Formula & Space group & Method & Result \\
\hline
Sc2WRh9 & P4/mmm & r2SCAN meta-GGA & nearest neighbours (Rh–Rh) 2.67 Å; nearest neighbours (W–Rh) 2.67 Å; nearest neighbours (Sc–Rh) 2.74 Å \\
ZrFeIr & Imma & r2SCAN meta-GGA & nearest neighbours (Fe–Fe) 2.46 Å; nearest neighbours (Fe–Ir) 2.56 Å; nearest neighbours (Zr–Ir) 2.94 Å \\
VMoCr14 & Cmmm & r2SCAN meta-GGA & nearest neighbours (Cr–Cr) 2.55 Å; nearest neighbours (Mo–Cr) 2.58 Å; nearest neighbours (V–Cr) 2.58 Å \\
Ba2ZnBi2 & Ibam & r²SCAN+rVV10 & nearest neighbours (Zn–Bi) 2.85 Å; nearest neighbours (Ba–Zn) 3.39 Å \\
PrScS3 & Pnma & r2SCAN meta-GGA & nearest neighbours (Sc–S) 2.55 Å; nearest neighbours (Pr–S) 2.85 Å \\
La2Ni12P7 & P-6 & r2SCAN meta-GGA & nearest neighbours (Ni–P) 2.12 Å; nearest neighbours (La–P) 2.96 Å \\
Ag2RuCl6 & P-1 & r²SCAN+rVV10 & nearest neighbours (Ru–Cl) 2.32 Å; nearest neighbours (Ag–Cl) 2.55 Å \\
LaYCo2Ga2 & P-3m1 & r2SCAN meta-GGA & nearest neighbours (Co–Ga) 2.48 Å; nearest neighbours (Y–Ga) 3.02 Å; nearest neighbours (La–Co) 3.24 Å \\
TlBa2AcF8 & I-4m2 & r2SCAN meta-GGA & nearest neighbours (Ac–F) 2.53 Å; nearest neighbours (Ba–F) 2.68 Å; nearest neighbours (Tl–F) 2.82 Å \\
KNa2AsO4 & Pmn21 & r2SCAN meta-GGA & nearest neighbours (As–O) 1.69 Å; nearest neighbours (Na–O) 2.27 Å; nearest neighbours (K–O) 2.72 Å \\
ZrSn2Se4 & Pbam & r²SCAN+rVV10 & nearest neighbours (Zr–Se) 2.71 Å; nearest neighbours (Sn–Se) 2.72 Å \\
Y2MnRh4Ge3 & P-4m2 & r2SCAN meta-GGA & nearest neighbours (Rh–Ge) 2.42 Å; nearest neighbours (Mn–Rh) 2.49 Å; nearest neighbours (Y–Ge) 3.14 Å \\
C14H14Br4Hg2S2 & C2/c & r²SCAN+rVV10 & nearest neighbours (C–H) 1.08 Å; nearest neighbours (C–C) 1.39 Å; nearest neighbours (C–S) 1.78 Å; nearest neighbours (Hg–Br) 2.51 Å \\
InTiSnI6 & C2 & r²SCAN+U+rVV10 & nearest neighbours (Ti–I) 2.83 Å; nearest neighbours (Sn–I) 3.12 Å; nearest neighbours (In–I) 3.36 Å \\
NaCoIO6 & P312 & r2SCAN meta-GGA & nearest neighbours (Co–O) 1.87 Å; nearest neighbours (I–O) 1.89 Å; nearest neighbours (Na–O) 2.41 Å \\
Ta3Ni5Sb5 & C2 & r2SCAN meta-GGA & nearest neighbours (Ta–Ni) 2.43 Å; nearest neighbours (Ni–Sb) 2.50 Å \\
Ba2RhAu3In4 & P-4m2 & r2SCAN meta-GGA & nearest neighbours (Au–In) 2.72 Å; nearest neighbours (Rh–In) 2.72 Å; nearest neighbours (Ba–Rh) 3.60 Å \\
Ba2PdH6 & Cmce & r2SCAN meta-GGA & nearest neighbours (Pd–H) 1.66 Å; nearest neighbours (Ba–H) 2.63 Å \\
AuSi2As4 & I-42m & r2SCAN meta-GGA & nearest neighbours (Si–As) 2.36 Å; nearest neighbours (Au–As) 2.64 Å \\
Fe2RhPt6 & C2/m & r2SCAN meta-GGA & nearest neighbours (Fe–Pt) 2.63 Å; nearest neighbours (Rh–Pt) 2.75 Å \\
YAu3 & P63/mmc & r2SCAN meta-GGA & nearest neighbours (Au–Au) 2.95 Å; nearest neighbours (Y–Au) 3.04 Å \\
Ba3ZnNb2O9 & P-3m1 & r2SCAN meta-GGA & nearest neighbours (Nb–O) 1.92 Å; nearest neighbours (Zn–O) 2.13 Å; nearest neighbours (Ba–O) 2.88 Å \\
Y2Zr4Al3N3 & C2/c & r2SCAN meta-GGA & nearest neighbours (Zr–N) 2.23 Å; nearest neighbours (Y–N) 2.45 Å; nearest neighbours (Al–Al) 2.88 Å \\
LaIn2Bi & P4/mmm & r²SCAN+rVV10 & nearest neighbours (In–In) 3.37 Å; nearest neighbours (La–Bi) 3.37 Å \\